Computed values

At the r2SCAN level, BaSr2TiO5 (Immm) shows a field gradient Vzz (Ba) of 16.7 ×10²¹ V/m², a field gradient's asymmetry (Ba) of 0.08, a quadrupole coupling size (Ba) of 95.5 MHz, a highest NQR line (Ba) of 47.8 MHz, a field gradient Vzz (Sr) of -6.79 ×10²¹ V/m² and a field gradient's asymmetry (Sr) of 0.56. At the r2SCAN level, Sc2FeB6 (Pbam) shows a field gradient Vzz (Fe) of -3.25 ×10²¹ V/m² and a field gradient's asymmetry (Fe) of 0.90. At the r2SCAN level, Y5MgSe6 (C2/m) shows a field gradient Vzz (Mg) of -0.17 ×10²¹ V/m², a field gradient's asymmetry (Mg) of 0.07, a quadrupole coupling size (Mg) of 0.841 MHz and a highest NQR line (Mg) of 0.252 MHz. According to r2SCAN+rVV10, Tl4ZnCl6 (Cc) has a field gradient Vzz (Zn) of -0.59 ×10²¹ V/m², a field gradient's asymmetry (Zn) of 0.78, a quadrupole coupling size (Zn) of 1.75 MHz and a highest NQR line (Zn) of 0.480 MHz. At the r2SCAN level, Y2CuAuAl6 (P4mm) shows a field gradient Vzz (Cu) of 0.02 ×10²¹ V/m². At the r2SCAN level, Ta4Nb5Pd (P4/mmm) shows a field gradient Vzz (Pd) of -8.23 ×10²¹ V/m², a field gradient's asymmetry (Pd) of 0.00, a quadrupole coupling size (Pd) of 131 MHz and a highest NQR line (Pd) of 39.4 MHz. According to r2SCAN, Sr3CuSn3 (C2/m) has a field gradient Vzz (Cu) of 2.06 ×10²¹ V/m², a field gradient's asymmetry (Cu) of 0.44, a quadrupole coupling size (Cu) of 10.9 MHz and a highest NQR line (Cu) of 5.64 MHz. At the r2SCAN+rVV10 level, Na2PuAgSb2 (Pmc2_1) shows a field gradient Vzz (Ag) of 4.60 ×10²¹ V/m² and a field gradient's asymmetry (Ag) of 0.93. At the r2SCAN level, MnPd6Pt (Fm-3m) shows a field gradient Vzz (Mn) of 0.00 ×10²¹ V/m², a field gradient Vzz (Pd) of 2.64 ×10²¹ V/m², a field gradient's asymmetry (Pd) of 0.00, a quadrupole coupling size (Pd) of 42.2 MHz, a highest NQR line (Pd) of 12.6 MHz and a field gradient Vzz (Pt) of 0.00 ×10²¹ V/m². According to r2SCAN, YFe4Ga8 (I4/mmm) has a field gradient Vzz (Y) of 5.30 ×10²¹ V/m², a field gradient's asymmetry (Y) of 0.12, a field gradient Vzz (Fe) of 2.38 ×10²¹ V/m² and a field gradient's asymmetry (Fe) of 0.78. According to r2SCAN, Ca3In2Sn3 (Cmcm) has a field gradient Vzz (In) of 3.42 ×10²¹ V/m², a field gradient's asymmetry (In) of 0.61, a quadrupole coupling size (In) of 63.8 MHz and a highest NQR line (In) of 10.3 MHz. According to r2SCAN+rVV10, Na2YSbTe4 (P2/m) has a field gradient Vzz (Y) of -0.63 ×10²¹ V/m², a field gradient's asymmetry (Y) of 0.71, a field gradient Vzz (Sb) of 2.11 ×10²¹ V/m², a field gradient's asymmetry (Sb) of 0.47, a quadrupole coupling size (Sb) of 27.7 MHz and a highest NQR line (Sb) of 8.00 MHz.